Q: What does HSE give for ruthenium on the titanium site in rutile TiO₂ (charge +2, spin 1, about C2 symmetry, nucleus: Ti with 6 O at 1.83 to 2.12 Å, 3.04 Å from the atom with the most spin, mean of 2 alike) (remark: hardly checked against measurements for such a metal)?
A: The ⁴⁷Ti principal hyperfine coupling constant (smallest in magnitude) is -4.13 MHz, the intermediate-magnitude principal value of the ⁴⁷Ti hyperfine tensor is -4.62 MHz, the principal titanium-47 hyperfine parameter of greatest magnitude is -6.63 MHz and the core-polarization contribution to the ⁴⁷Ti isotropic hyperfine coupling is 0.02 MHz.